Computed values

compound & case & theory & remark & result \\
\hline
atomic S on the Al-terminated θ-CuAl2(001) surface & 1.4 S/nm², most stable site & rev-vdW-DF2 & this method missed its lab check on pure metals & adsorption energy (S taken from gaseous H2S minus H2, negative if exothermic) -2.27 eV \\
AlN(0001)-(2×2):H with N adatoms & reaction GaH(g) → GaH* (adsorption of a growth species), 1.00 nm² surface cell & r2SCAN+rVV10 & not checked against measurements; a bond of the slab itself opens & adsorption energy (negative if bound) -2.05 eV \\
one He atom on free-standing monolayer 1T-HfS2 with one S vacancy in the upper face & - & rev-vdW-DF2 on r2SCAN+rVV10 geometries & r2SCAN+rVV10 missed its lab check on the few such cases measured & adsorption energy (in its physisorption well on the upper side, negative if bound) -0.027 eV \\
one CO molecule on a suspended pristine bilayer of hexagonal SiO$_{2}$ & - & RPBE-D3(0) on r2SCAN+rVV10 geometries & r2SCAN+rVV10 missed its lab check on the few such cases measured & adsorption energy (in its physisorption well, negative if bound) -0.123 eV; energy relative to the free gas (in its well within the opening) 0.203 eV \\
AlCl3 adsorbed on bare tetragonal SrTiO3(001), SrO-ended & coverage 0.83 per nm², intact & r2SCAN+rVV10 & not checked against measurements; the real surface's reconstruction is left out & adsorption energy (against half a free Al2Cl6 molecule) -3.78 eV \\
AlCl3 adsorbed on bare Ge(111), with adatoms and rest atoms (2×2) & coverage 0.60 per nm², intact & rev-vdW-DF2//r2SCAN+rVV10 & the same calculation in r2SCAN+rVV10 missed its lab check & adsorption energy (against half a free Al2Cl6 molecule) -0.81 eV \\
O adatom on the Si-terminated CoSi$_{2}$(111) surface & 2.0 O/nm², most stable site & rev-vdW-DF2 & this method missed its lab check on pure metals; the thin clean slab is slightly more stable with its upper planes slid & adsorption energy (O taken from gaseous H2O minus H2, negative if exothermic) -0.14 eV \\
AlMe2Cl adsorbed on Si(111), with one CH3 on each top Si atom & intact molecule, surface coverage 0.87 nm^-2 & RPBE-D3//r2SCAN+rVV10 & not checked against measurements & adsorption energy (against half a free [AlMe2Cl]2 molecule) 0.16 eV \\
surface-bound S atom on a slab of Al$_{3}$Sc(111) with Al and Sc in the top layer & 1.1 S/nm², most stable site & rev-vdW-DF2 & this method missed its lab check on pure metals & adsorption energy (S taken from gaseous H2S minus H2, negative if exothermic) -2.23 eV \\
(2×4) mixed-dimer phase of the bare InP(001) surface & reaction As2(g) → As2* (adsorption of a growth species), 2.77 nm² surface cell & RPBE//r2SCAN+rVV10 & not checked against measurements; a bond of the slab itself opens & adsorption energy (negative if bound) -1.96 eV \\
lone H$_{2}$ molecule on substrate-free graphene with a C6 ring vacancy whose 6 perimeter carbon sites are occupied by nitrogen & - & HSE06-D3(BJ) on r2SCAN+rVV10 geometries & r2SCAN+rVV10 missed its lab check on the few such cases measured; the molecule can also react with the sheet & adsorption energy (in its physisorption well, negative if bound) -0.102 eV \\
AlMe2Cl adsorbed on hydroxylated α-Al2O3(0001), with 15.3 bridging OH per nm² & intact molecule, surface coverage 0.73 nm^-2 & ωB97M-V//r2SCAN+rVV10 & not checked against measurements & adsorption energy (against half a free [AlMe2Cl]2 molecule) -1.32 eV \\
surface-bound Cl atom on a slab of IrAl(110) with Al and Ir in the top layer & 2.0 Cl/nm², most stable site & rev-vdW-DF2 & this method missed its lab check on pure metals & adsorption energy (Cl taken from gaseous HCl minus ½ H2, negative if exothermic) -0.97 eV \\
isolated Ar atom on a suspended pristine bilayer of hexagonal SiO$_{2}$ & - & HSE06-D3(BJ) on r2SCAN+rVV10 geometries & r2SCAN+rVV10 missed its lab check on the few such cases measured & adsorption energy (in its physisorption well, negative if bound) -0.114 eV; energy relative to the free gas (in its well within the opening) 0.151 eV \\
one Kr atom on free-standing monolayer h-BN with a ten-atom hole (two fused rings) whose 8 rim atoms each carry one H & the relaxed defect's two sides differ, and one is called the upper & rev-vdW-DF2 on r2SCAN+rVV10 geometries & r2SCAN+rVV10 missed its lab check on the few such cases measured & adsorption energy (in its physisorption well on the upper side, negative if bound) -0.122 eV; adsorption energy (in its physisorption well on the way out below, negative if bound) -0.140 eV \\
C adatom on the Al-terminated RuAl(100) surface & 1.4 C/nm², most stable site & rev-vdW-DF2 & this method missed its lab check on pure metals & adsorption energy (C taken from gaseous CH4 minus 2 H2, negative if exothermic) 2.44 eV \\
one Cl2 molecule on free-standing monolayer h-BN with a ten-atom hole (two fused rings) whose 8 rim atoms each carry one H & the relaxed defect's two sides differ, and one is called the upper & HSE06-D3(BJ) on r2SCAN+rVV10 geometries & r2SCAN+rVV10 missed its lab check on the few such cases measured; the molecule can also react with the sheet & adsorption energy (in its physisorption well on the upper side, negative if bound) -0.207 eV; energy relative to the free gas (in its well within the opening) 0.12 eV \\
TMA precursor adsorbed on bare GaN(10$\bar{1}$0) & intact molecule, surface coverage 1.01 nm^-2 & rev-vdW-DF2//r2SCAN+rVV10 & not checked against measurements; partly dissociated, with a bond stretched by over 18%; at best metastable, as a reacted form is lower in r2SCAN+rVV10 & adsorption energy (against half a free Al2Me6 molecule) -1.71 eV \\
AlMe2Cl adsorbed on hydroxylated monoclinic ZrO2(001), with 7.5 bridging OH per nm² & intact molecule, surface coverage 0.93 nm^-2 & r2SCAN+rVV10 & not checked against measurements & adsorption energy (against half a free [AlMe2Cl]2 molecule) -1.50 eV \\
AlMe3 adsorbed on a free monolayer of WSe2 & coverage 0.66 per nm², intact & ωB97M-V//r2SCAN+rVV10 & not checked against measurements & adsorption energy (against half a free Al2Me6 molecule) -0.14 eV \\
surface-bound Cl atom on a slab of NiSi(111) with Ni and Si in the top layer & axes b < a < c, 1.3 Cl atoms/nm², most stable site & BEEF-vdW on rescaled rev-vdW-DF2 geometries & the same calculation in rev-vdW-DF2 missed its lab check on pure metals & adsorption energy (Cl taken from gaseous HCl minus ½ H2, negative if exothermic) -1.52 eV \\
oxygen atom adsorbed on the (111) surface of rhodium & 1.8 O/nm², most stable site & r2SCAN+rVV10 on rescaled rev-vdW-DF2 geometries & the same calculation in rev-vdW-DF2 missed its lab check on pure metals; the slab may have a lower magnetic state & adsorption energy (O taken from gaseous H2O minus H2, negative if exothermic) 0.14 eV \\
H-passivated GaP(001) 2×2 surface & reaction InCH3(g) → InCH3* (adsorption of a growth species), one H on each dimer, 1.18 nm² cell & rev-vdW-DF2//r2SCAN+rVV10 & not checked against measurements & adsorption energy (negative if bound) -0.72 eV \\
AlMe2Cl adsorbed on bare C54-TiSi2(001) & intact molecule, surface coverage 0.64 nm^-2 & rev-vdW-DF2 & not checked against measurements; the thin slab distorts; the surface is metastable, as it has a lower form; at best metastable, as a reacted form is lower in r2SCAN+rVV10 & adsorption energy (against half a free [AlMe2Cl]2 molecule) -1.42 eV \\
TMA precursor adsorbed on bare TaC(100) & intact molecule, surface coverage 0.78 nm^-2 & rev-vdW-DF2 & the same calculation in r2SCAN+rVV10 missed its lab check & adsorption energy (against half a free Al2Me6 molecule) -1.46 eV \\
H adatom on the Sc-terminated ScSi(010) surface & axes c < a < b, 1.7 H atoms/nm², most stable site & BEEF-vdW on rescaled rev-vdW-DF2 geometries & the same calculation in rev-vdW-DF2 missed its lab check on pure metals & adsorption energy (H taken from gaseous ½ H2, negative if exothermic) -0.24 eV \\
AlMe3 adsorbed on aminated monoclinic HfO2(001), with 3.8 bridging NH2 and 3.8 bridging OH per nm² & intact molecule, surface coverage 0.95 nm^-2 & ωB97M-V//r2SCAN+rVV10 & not checked against measurements; the surface is metastable, as it has a lower form & adsorption energy (against half a free Al2Me6 molecule) -1.18 eV \\
atomic N on the Si-terminated TaSi2(10-12) surface & 1.0 N atoms/nm², most stable site & BEEF-vdW on rescaled rev-vdW-DF2 geometries & the same calculation in rev-vdW-DF2 missed its lab check on pure metals & adsorption energy (N taken from gaseous NH3 minus 3/2 H2, negative if exothermic) -0.39 eV \\
AlMe3 adsorbed on amorphous Si3N4 with 4.3 NH2 and 4.3 NH per nm² & coverage 0.86 per nm², intact & r2SCAN+rVV10 & not checked against measurements; one small patch, and a learned potential made the glass; the surface is metastable, as it has a lower form & adsorption energy (against half a free Al2Me6 molecule) -1.09 eV \\
AlMe3 adsorbed on hydroxylated rutile SnO2(110), with 4.7 terminal OH and 4.7 bridging OH per nm² & intact molecule, surface coverage 0.78 nm^-2 & rev-vdW-DF2//r2SCAN+rVV10 & not checked against measurements; depends on the slab's thickness; at best metastable, as a reacted form is lower in r2SCAN+rVV10 & adsorption energy (against half a free Al2Me6 molecule) -0.61 eV \\
AlCl3 adsorbed on Pt(111), with a quarter layer of O in fcc hollows (2×2) & coverage 0.94 per nm², intact & r2SCAN+rVV10 & not checked against measurements & adsorption energy (against half a free Al2Cl6 molecule) -1.38 eV \\
one H2O molecule on free-standing pristine monolayer 1H-MoS2 & - & HSE06-D3(BJ) on r2SCAN+rVV10 geometries & r2SCAN+rVV10 missed its lab check on the few such cases measured & adsorption energy (in its physisorption well, negative if bound) -0.170 eV \\